DFT results

Task: estimate the r2SCAN+rVV10//rev-vdW-DF2 result for the decomposition of chemisorbed or physisorbed AlHBr2 to surface-bound AlHBr and Br on Al/Sc-terminated Al3Sc(111) (remark: the same calculation in rev-vdW-DF2 missed its lab check; the saddle has no imaginary mode on a rigid slab; the saddle is mainly another motion than the bond's breaking).
Answer: energy barrier for the surface reaction from the adsorbed initial state 0.06 eV and transition-state energy relative to the gas-phase reactant -1.93 eV

Task: estimate the RPBE//rev-vdW-DF2 result for CF3C(O)CC(O)CF(O)O* dissociation to CF3C(O)CC(O)CFO* + O* at the (111) surface of copper.
Answer: energy barrier for the surface reaction from the adsorbed initial state 0.09 eV

Task: estimate the rev-vdW-DF2 result for Ta(NH3)F* → TaF* + NH3* on the N-terminated ε-TaN(10-11) surface (remark: this method missed its lab check; the barrier may be too low, as DFT didn't follow the whole path; the saddle is mainly another motion than the bond's breaking).
Answer: energy barrier for the surface reaction from the adsorbed initial state 0.31 eV

Q: What does RPBE//rev-vdW-DF2 give for the dissociation of adsorbed MoO(NH) into adsorbed Mo(NH) and O on Mo/N-terminated β-Mo2N(001) (remark: the saddle has no imaginary mode on a rigid slab)?
A: The energy barrier for the surface reaction from the adsorbed initial state is 2.33 eV.

Task: estimate the rev-vdW-DF2 result for the reaction CCCHCCHCC* → CCHCCHCC* + C* on Ru(10-15) (remark: this method missed its lab check; the barrier may be too low, as DFT didn't follow the whole path).
Answer: energy barrier for the surface reaction from the adsorbed initial state 1.23 eV

Task: estimate the r2SCAN+rVV10//rev-vdW-DF2 result for the fragmentation of adsorbed SiH3CH3 into CH3 and SiH3 adspecies on Si-terminated NbSi2(10-12) (remark: the same calculation in rev-vdW-DF2 missed its lab check).
Answer: energy barrier for the surface reaction from the adsorbed initial state 1.28 eV and transition-state energy relative to the gas-phase reactant 0.37 eV

Q: What does r2SCAN+rVV10//rev-vdW-DF2 give for BOC(CH3)(CHC(CH3)(O))* → acac* + B* on the Mo(110) surface (acac: acetylacetonate) (remark: the same calculation in rev-vdW-DF2 missed its lab check)?
A: The energy barrier for the surface reaction from the adsorbed initial state is 0.97 eV.

Task: estimate the r2SCAN+rVV10//rev-vdW-DF2 result for the reaction Ir(cyclo[CCH2CH2CHCHCH2CH2CH])* → Ir* + cyclo[CCH2CH2CHCHCH2CH2CH]* on Ir(111) precovered with 3.9 O per nm² (1.03 nm² surface supercell) (remark: the same calculation in rev-vdW-DF2 missed its lab check on clean surfaces' barriers; the saddle has no imaginary mode on a rigid slab; the layer rearranges into a higher form than its reference, and a lower one may exist; the barrier may be too low, as DFT didn't follow the whole path; DFT didn't follow the whole path).
Answer: energy barrier for the surface reaction from the adsorbed initial state 2.14 eV, ETS − E(separately adsorbed products) 1.36 eV and ΔETS relative to the clean surface (gas-phase reference for both) 0.42 eV